| Formula | Case | Functional | Remark | Result |
|---|---|---|---|---|
| ZrSiO4 (amorphous) | one Kr atom, at one cell's bottleneck, in a ring of 1 Zr, 6 Si and 7 O atoms, centred 1.67 Å from the nearest atom of the undisturbed glass, closest contact Kr to O 2.67 Å | r2SCAN+rVV10 | not checked against measurements; a learned potential made the glass | permeation activation energy E_P (maximum along the most favorable pathway through the glass, measured from the free gas) 3.05 eV; overall diffusion barrier along the optimal minimum-energy path (MEP) through the glass, referenced to the lowest-energy site 3.11 eV; change in the permeation barrier due to zero-point motion 0.02 eV |
| boron-doped amorphous silica (4 B per 15 Si, Si30B8O72 supercell) | one HF molecule, at one cell's bottleneck, in a ring of 8 Si and 8 O atoms, centred 1.85 Å from the nearest atom of the undisturbed glass, closest contact H to O 1.63 Å | r2SCAN+rVV10 | not checked against measurements; the glass is a bond-switching model | permeation activation energy E_P (maximum along the most favorable pathway through the glass, measured from the free gas) -0.06 eV; overall diffusion barrier along the optimal minimum-energy path (MEP) through the glass, referenced to the lowest-energy site 0.51 eV; change in the permeation barrier due to zero-point motion 0.08 eV |
| glassy SiO_x at x = 1.5 (Si44O66 structural model) | one triplet O2 molecule, at one cell's bottleneck, in a ring of 10 Si and 9 O atoms, centred 2.49 Å from the nearest atom of the undisturbed glass, closest contact O to O 2.65 Å | rev-vdW-DF2 on r2SCAN+rVV10 geometries | not checked against measurements; the glass is a bond-switching model; the search can miss sites where the gas takes an electron or reacts | permeation activation energy E_P (maximum along the most favorable pathway through the glass, measured from the free gas) 0.09 eV; overall diffusion barrier along the optimal minimum-energy path (MEP) through the glass, referenced to the lowest-energy site 0.34 eV |
| Na2Si2O5 (amorphous) | one Ar atom, at one cell's bottleneck, in a ring of 4 Na, 3 Si and 7 O atoms, centred 0.98 Å from the nearest atom of the undisturbed glass, closest contact Ar to O 2.71 Å | rev-vdW-DF2 on r2SCAN+rVV10 geometries | not checked against measurements; a learned potential made the glass; bonds of the glass change | permeation activation energy E_P (maximum along the most favorable pathway through the glass, measured from the free gas) 1.74 eV; overall diffusion barrier along the optimal minimum-energy path (MEP) through the glass, referenced to the lowest-energy site 1.53 eV |
| amorphous InGaZnO4 | one Ar atom | PBE0-D3(BJ) on r2SCAN+rVV10 geometries | not checked against measurements; a learned potential made the glass; in some cells the gas only turns or shifts at the saddle, or the barrier is only a lower bound for its path, or a lower path may be missing, or the top is approximate, as no saddle converged, or one of the path's saddles is unconfirmed, so the barrier may be too low | overall permeation barrier along the optimal minimum-energy path (MEP) through the glass, referenced to the isolated gas species (5-cell median) 4.24 eV; median diffusion barrier over 5 cells (highest point on the lowest-barrier path through the glass, relative to the lowest-energy site) 2.85 eV |
| amorphous GeS2 | one HCl molecule, at one cell's bottleneck, centred 2.37 Å from the nearest atom of the undisturbed glass, closest contact H to S 2.01 Å | r2SCAN on r2SCAN+rVV10 geometries | not checked against measurements; a learned potential made the glass; for the intact gas, which may also react with the glass | permeation activation energy E_P (maximum along the most favorable pathway through the glass, measured from the free gas) 0.59 eV; overall diffusion barrier along the optimal minimum-energy path (MEP) through the glass, referenced to the lowest-energy site 0.69 eV |
| Al2O3 (amorphous) | one triplet O2 molecule, in the limiting constriction of one cell, whose centre lies 1.63 Å from the nearest atom of the undistorted network, shortest contact 1.92 Å for O···Al | r2SCAN on r2SCAN+rVV10 geometries | not checked against measurements; a learned potential made the glass; bonds of the glass change; the search can miss sites where the gas takes an electron or reacts; for the intact gas, which may also react with the glass; the gas reacts beyond the saddle; the gas is partly an ion, which semilocal DFT favours; some of the gas's spin passes to the glass; a lower path may be missing | permeation activation energy E_P (maximum along the most favorable pathway through the glass, measured from the free gas) 5.05 eV; overall diffusion barrier along the optimal minimum-energy path (MEP) through the glass, referenced to the lowest-energy site 4.21 eV |
| ZnSnO3 (amorphous) | one H2 molecule, in the limiting constriction of one cell, whose centre lies 1.66 Å from the nearest atom of the undistorted network, shortest contact 1.68 Å for H···O | rev-vdW-DF2 on r2SCAN+rVV10 geometries | not checked against measurements; a learned potential made the glass; for the intact gas, which may also react with the glass; the gas reacts beyond the saddle; the energy may include a settling of the glass; a lower path may be missing | permeation activation energy E_P (maximum along the most favorable pathway through the glass, measured from the free gas) 1.90 eV |
| GeO2 (amorphous) | one H2O molecule, at one cell's bottleneck, in a ring of 11 Ge and 11 O atoms, centred 2.18 Å from the nearest atom of the undisturbed glass, closest contact H to O 1.89 Å | rev-vdW-DF2 on r2SCAN+rVV10 geometries | not checked against measurements; a learned potential made the glass | permeation activation energy E_P (maximum along the most favorable pathway through the glass, measured from the free gas) -0.07 eV; overall diffusion barrier along the optimal minimum-energy path (MEP) through the glass, referenced to the lowest-energy site 0.74 eV |
| LaAlO3 (amorphous) | one N2 molecule, at one cell's bottleneck, in a ring of 5 Al and 5 O atoms, centred 1.68 Å from the nearest atom of the undisturbed glass, closest contact N to O 2.39 Å | PBE0-D3(BJ) on r2SCAN+rVV10 geometries | not checked against measurements; a learned potential made the glass; bonds of the glass change | permeation activation energy E_P (maximum along the most favorable pathway through the glass, measured from the free gas) 2.75 eV; overall diffusion barrier along the optimal minimum-energy path (MEP) through the glass, referenced to the lowest-energy site 2.09 eV |
| amorphous In2O3 | one H2 molecule, at one cell's bottleneck, in a ring of 4 In and 4 O atoms, centred 1.81 Å from the nearest atom of the undisturbed glass, closest contact H to O 1.89 Å | rev-vdW-DF2 on r2SCAN+rVV10 geometries | not checked against measurements; a learned potential made the glass; bonds of the glass change; for the intact gas, which may also react with the glass | permeation activation energy E_P (maximum along the most favorable pathway through the glass, measured from the free gas) 1.66 eV; overall diffusion barrier along the optimal minimum-energy path (MEP) through the glass, referenced to the lowest-energy site 1.02 eV |
| GeSe2 (amorphous) | one H2O molecule | r2SCAN+rVV10 | not checked against measurements; a learned potential made the glass; in some cells a lower path may be missing, or the top is approximate, as no saddle converged, or one of the path's saddles is unconfirmed, so the barrier may be too low | overall permeation barrier along the optimal minimum-energy path (MEP) through the glass, referenced to the isolated gas species (5-cell median) 0.04 eV; E_top − E_gas for permeation, ZPE included (highest point of the easiest path through the glass above the free-gas level, 5-cell median) 0.09 eV; median diffusion barrier over 5 cells (highest point on the lowest-barrier path through the glass, relative to the lowest-energy site) 0.60 eV; zero-point-corrected migration barrier (maximum along the most favorable pathway through the glass, referenced to the deepest site, median of 5 simulation cells) 0.57 eV |
| CaMgSi2O6 (amorphous) | one He atom, at one cell's bottleneck, in a ring of 1 Ca, 2 Mg, 3 Si and 6 O atoms, centred 1.65 Å from the nearest atom of the undisturbed glass, closest contact He to Ca 2.12 Å | PBE0-D3(BJ) on r2SCAN+rVV10 geometries | not checked against measurements; a learned potential made the glass; bonds of the glass change | permeation activation energy E_P (maximum along the most favorable pathway through the glass, measured from the free gas) 0.83 eV; overall diffusion barrier along the optimal minimum-energy path (MEP) through the glass, referenced to the lowest-energy site 0.82 eV |
| Al2SiO5 (amorphous) | one Ne atom, at one cell's bottleneck, in a ring of 3 Al, 3 Si and 6 O atoms, centred 1.69 Å from the nearest atom of the undisturbed glass, closest contact Ne to O 2.36 Å | r2SCAN on r2SCAN+rVV10 geometries | not checked against measurements; a learned potential made the glass | permeation activation energy E_P (maximum along the most favorable pathway through the glass, measured from the free gas) 1.25 eV; overall diffusion barrier along the optimal minimum-energy path (MEP) through the glass, referenced to the lowest-energy site 1.19 eV |
| TiSi2O6 (amorphous) | one Xe atom, at one cell's bottleneck, in a ring of 2 Ti, 4 Si and 6 O atoms, centred 1.86 Å from the nearest atom of the undisturbed glass, closest contact Xe to O 2.79 Å | rev-vdW-DF2 on r2SCAN+rVV10 geometries | not checked against measurements; a learned potential made the glass | permeation activation energy E_P (maximum along the most favorable pathway through the glass, measured from the free gas) 3.13 eV; overall diffusion barrier along the optimal minimum-energy path (MEP) through the glass, referenced to the lowest-energy site 3.24 eV |
| amorphous As2Se3 | one H2O molecule, at one cell's bottleneck, centred 2.18 Å from the nearest atom of the undisturbed glass, closest contact H to Se 2.22 Å | rev-vdW-DF2 on r2SCAN+rVV10 geometries | not checked against measurements; a learned potential made the glass; a lower path may be missing | permeation activation energy E_P (maximum along the most favorable pathway through the glass, measured from the free gas) 0.30 eV; overall diffusion barrier along the optimal minimum-energy path (MEP) through the glass, referenced to the lowest-energy site 0.86 eV |
| Y2O3 (amorphous) | one N2 molecule, in the limiting constriction of one cell, whose centre lies 1.82 Å from the nearest atom of the undistorted network, shortest contact 2.18 Å for N···O | r2SCAN on r2SCAN+rVV10 geometries | not checked against measurements; a learned potential made the glass; bonds of the glass change; the gas is partly an ion, which semilocal DFT favours; a lower path may be missing | permeation activation energy E_P (maximum along the most favorable pathway through the glass, measured from the free gas) 3.59 eV; overall diffusion barrier along the optimal minimum-energy path (MEP) through the glass, referenced to the lowest-energy site 2.51 eV |
| Ta3N5 (amorphous) | one He atom, at one cell's bottleneck, in a ring of 5 Ta and 5 N atoms, centred 1.91 Å from the nearest atom of the undisturbed glass, closest contact He to Ta 2.10 Å | PBE0-D3(BJ) on r2SCAN+rVV10 geometries | not checked against measurements; a learned potential made the glass; bonds of the glass change | permeation activation energy E_P (maximum along the most favorable pathway through the glass, measured from the free gas) 1.50 eV; overall diffusion barrier along the optimal minimum-energy path (MEP) through the glass, referenced to the lowest-energy site 1.52 eV |
| amorphous Ga2O3 | one Ar atom | r2SCAN on r2SCAN+rVV10 geometries | not checked against measurements; a learned potential made the glass; in some cells a lower path may be missing, or the top is approximate, as no saddle converged, or one of the path's saddles is unconfirmed, so the barrier may be too low, or what the saddle joins is unconfirmed | overall permeation barrier along the optimal minimum-energy path (MEP) through the glass, referenced to the isolated gas species (5-cell median) 4.39 eV; median diffusion barrier over 5 cells (highest point on the lowest-barrier path through the glass, relative to the lowest-energy site) 3.28 eV |
| amorphous SiO2 of ordinary density, built by bond switching | one HF molecule, at one cell's bottleneck, in a ring of 7 Si and 7 O atoms, centred 2.45 Å from the nearest atom of the undisturbed glass, closest contact H to O 1.62 Å | PBE0-D3(BJ) on r2SCAN+rVV10 geometries | not checked against measurements; the glass is a bond-switching model | permeation activation energy E_P (maximum along the most favorable pathway through the glass, measured from the free gas) 0.07 eV; overall diffusion barrier along the optimal minimum-energy path (MEP) through the glass, referenced to the lowest-energy site 0.46 eV |
| Sc2O3 (amorphous) | one H2 molecule, at one cell's bottleneck, in a ring of 4 Sc and 4 O atoms, centred 1.6 Å from the nearest atom of the undisturbed glass, closest contact H to O 1.69 Å | r2SCAN+rVV10 | not checked against measurements; a learned potential made the glass; for the intact gas, which may also react with the glass; the top is approximate, as no saddle converged | permeation activation energy E_P (maximum along the most favorable pathway through the glass, measured from the free gas) 1.48 eV; overall diffusion barrier along the optimal minimum-energy path (MEP) through the glass, referenced to the lowest-energy site 1.07 eV; change in the permeation barrier due to zero-point motion 0.20 eV |
| Si52N56H16 model of Si-rich a-SiN:H with 13% hydrogen content | one NH3 molecule, in the limiting constriction of one cell, whose centre lies 1.72 Å from the nearest atom of the undistorted network, shortest contact 1.77 Å for N···Si | PBE0-D3(BJ) on r2SCAN+rVV10 geometries | not checked against measurements; the glass is a bond-switching model; bonds of the glass change; for the intact gas, which may also react with the glass; the gas reacts beyond the saddle; a lower path may be missing | permeation activation energy E_P (maximum along the most favorable pathway through the glass, measured from the free gas) 3.02 eV; overall diffusion barrier along the optimal minimum-energy path (MEP) through the glass, referenced to the lowest-energy site 1.25 eV |
| MgAl2O4 (amorphous) | one Kr atom, in the limiting constriction of one cell, whose centre lies 0.8 Å from the nearest atom of the undistorted network, shortest contact 2.43 Å for Kr···Al | PBE0-D3(BJ) on r2SCAN+rVV10 geometries | not checked against measurements; a learned potential made the glass; bonds of the glass change; a lower path may be missing | permeation activation energy E_P (maximum along the most favorable pathway through the glass, measured from the free gas) 5.61 eV; overall diffusion barrier along the optimal minimum-energy path (MEP) through the glass, referenced to the lowest-energy site 3.01 eV |
| Y2Si2O7 (amorphous) | one H2O molecule, at one cell's bottleneck, in a ring of 4 Y, 3 Si and 7 O atoms, centred 1.3 Å from the nearest atom of the undisturbed glass, closest contact H to O 1.39 Å | PBE0-D3(BJ) on r2SCAN+rVV10 geometries | not checked against measurements; a learned potential made the glass; bonds of the glass change; for the intact gas, which may also react with the glass; one of the path's saddles is unconfirmed, so the barrier may be too low; a lower path may be missing; the top is approximate, as no saddle converged | permeation activation energy E_P (maximum along the most favorable pathway through the glass, measured from the free gas) 1.01 eV; overall diffusion barrier along the optimal minimum-energy path (MEP) through the glass, referenced to the lowest-energy site 2.13 eV |
| hydrogenated amorphous silicon carbide (SiC:H) with 42% H (modelled as Si40C44H60) | one CO molecule, at one cell's bottleneck, in a ring of 9 Si and 9 C atoms, centred 1.61 Å from the nearest atom of the undisturbed glass, closest contact C to H 1.85 Å | r2SCAN+rVV10 | not checked against measurements; the glass is a bond-switching model; for the intact gas, which may also react with the glass | permeation activation energy E_P (maximum along the most favorable pathway through the glass, measured from the free gas) 1.73 eV; overall diffusion barrier along the optimal minimum-energy path (MEP) through the glass, referenced to the lowest-energy site 2.09 eV; change in the permeation barrier due to zero-point motion 0.05 eV |
| Ta2O5 (amorphous) | one Kr atom, at one cell's bottleneck, in a ring of 6 Ta and 6 O atoms, centred 1.27 Å from the nearest atom of the undisturbed glass, closest contact Kr to O 2.65 Å | r2SCAN on r2SCAN+rVV10 geometries | not checked against measurements; a learned potential made the glass; bonds of the glass change | permeation activation energy E_P (maximum along the most favorable pathway through the glass, measured from the free gas) 4.23 eV; overall diffusion barrier along the optimal minimum-energy path (MEP) through the glass, referenced to the lowest-energy site 4.24 eV |
| amorphous Nb2O5 | one H2O molecule, at one cell's bottleneck, in a ring of 5 Nb and 5 O atoms, centred 1.65 Å from the nearest atom of the undisturbed glass, closest contact H to O 2.17 Å | rev-vdW-DF2 on r2SCAN+rVV10 geometries | not checked against measurements; a learned potential made the glass; bonds of the glass change; for the intact gas, which may also react with the glass; one of the path's saddles is unconfirmed, so the barrier may be too low; a lower path may be missing | permeation activation energy E_P (maximum along the most favorable pathway through the glass, measured from the free gas) 0.55 eV; overall diffusion barrier along the optimal minimum-energy path (MEP) through the glass, referenced to the lowest-energy site 1.31 eV |
| hydrogenated amorphous SiCN with 21 atomic percent hydrogen (simulated as Si46N32C26H28) | one Xe atom, at one cell's bottleneck, in a ring of 11 Si, 4 C and 7 N atoms, centred 1.66 Å from the nearest atom of the undisturbed glass, closest contact Xe to H 2.37 Å | r2SCAN+rVV10 | not checked against measurements; the glass is a bond-switching model; counted from a lower form of the glass | permeation activation energy E_P (maximum along the most favorable pathway through the glass, measured from the free gas) 3.91 eV; overall diffusion barrier along the optimal minimum-energy path (MEP) through the glass, referenced to the lowest-energy site 4.28 eV; change in the permeation barrier due to zero-point motion 0.02 eV |
| amorphous ZrO2 | one triplet O2 molecule, at one cell's bottleneck, centred 0.95 Å from the nearest atom of the undisturbed glass, closest contact O to Zr 2.18 Å | rev-vdW-DF2 on r2SCAN+rVV10 geometries | not checked against measurements; a learned potential made the glass; bonds of the glass change; the search can miss sites where the gas takes an electron or reacts; for the intact gas, which may also react with the glass; the gas reacts beyond the saddle; a structure isn't fully relaxed; the gas is partly an ion, which semilocal DFT favours; some of the gas's spin passes to the glass; the top is approximate, as no saddle converged | permeation activation energy E_P (maximum along the most favorable pathway through the glass, measured from the free gas) 2.97 eV; overall diffusion barrier along the optimal minimum-energy path (MEP) through the glass, referenced to the lowest-energy site 2.09 eV |
| hydrogenated amorphous silicon, with 10% H (modelled as H12Si108) | one Xe atom, at one cell's bottleneck, in a ring of 16 Si atoms, centred 1.33 Å from the nearest atom of the undisturbed glass, closest contact Xe to H 2.43 Å | r2SCAN on r2SCAN+rVV10 geometries | not checked against measurements; a learned potential made the glass | permeation activation energy E_P (maximum along the most favorable pathway through the glass, measured from the free gas) 3.62 eV; overall diffusion barrier along the optimal minimum-energy path (MEP) through the glass, referenced to the lowest-energy site 2.60 eV |
| Zr2Al2O7 (amorphous) | one H2 molecule, in the limiting constriction of one cell, whose centre lies 1.3 Å from the nearest atom of the undistorted network, shortest contact 1.61 Å for H···O | r2SCAN on r2SCAN+rVV10 geometries | not checked against measurements; a learned potential made the glass; bonds of the glass change; for the intact gas, which may also react with the glass; the gas reacts beyond the saddle | permeation activation energy E_P (maximum along the most favorable pathway through the glass, measured from the free gas) 2.40 eV; overall diffusion barrier along the optimal minimum-energy path (MEP) through the glass, referenced to the lowest-energy site 1.70 eV |